Calculated properties

formula	space group	theory	elastic constant C44 [GPa]	Poisson's ratio (Voigt–Reuss–Hill average)	longitudinal sound velocity vl (polycrystalline) [km/s]	S-wave velocity of the polycrystalline material [km/s]	θD^el [K]
CrTi4NbN6	P-3m1, No. 164	PET-OMat-S (machine-learned potential)	157.7	0.275	8.505	4.740	736.8